{"formula": "Nb3W2Si3C", "sg": "C2/m", "xc": "r2SCAN+rVV10", "ρ [g/cc]": 9.78, "energy relative to the most stable decomposition products [meV atom⁻¹]": 55, "atomisation energy per atom [eV/atom]": 7.08, "Fermi-level density of states [per eV per atom]": 0.45}
{"formula": "Ti2GaSi3", "sg": "Pmma", "xc": "r²SCAN", "ρ [g/cc]": 4.73, "energy relative to the most stable decomposition products [meV atom⁻¹]": 44, "atomisation energy per atom [eV/atom]": 4.86, "Fermi-level density of states [per eV per atom]": 0.36}
{"formula": "BaIr2S4", "sg": "P21/m", "xc": "r²SCAN", "ρ [g/cc]": 6.84, "energy relative to the most stable decomposition products [meV atom⁻¹]": 31, "atomisation energy per atom [eV/atom]": 5.03}
{"formula": "Cs2GeAs2", "sg": "Ibam", "xc": "r²SCAN", "ρ [g/cc]": 4.33, "energy relative to the most stable decomposition products [meV atom⁻¹]": -51, "atomisation energy per atom [eV/atom]": 2.75}
{"formula": "FeAlSi", "sg": "I4mm", "xc": "r²SCAN", "ρ [g/cc]": 5.08, "energy relative to the most stable decomposition products [meV atom⁻¹]": 39, "atomisation energy per atom [eV/atom]": 4.54, "Fermi-level density of states [per eV per atom]": 0.18}
{"formula": "Sr2LaSbS2", "sg": "P-3m1", "xc": "r2SCAN+rVV10", "ρ [g/cc]": 4.64, "energy relative to the most stable decomposition products [meV atom⁻¹]": 233, "atomisation energy per atom [eV/atom]": 4.78, "Fermi-level density of states [per eV per atom]": 0.59}
{"formula": "Rb2V40Sb11Se4Br2", "sg": "Imm2", "xc": "r2SCAN+rVV10", "ρ [g/cc]": 6.66, "energy relative to the most stable decomposition products [meV atom⁻¹]": 74, "atomisation energy per atom [eV/atom]": 4.56, "Fermi-level density of states [per eV per atom]": 0.44}
{"formula": "CuVMoO5(TeO3)", "sg": "P21/c", "xc": "r²SCAN", "ρ [g/cc]": 4.10, "energy relative to the most stable decomposition products [meV atom⁻¹]": 55, "atomisation energy per atom [eV/atom]": 4.97}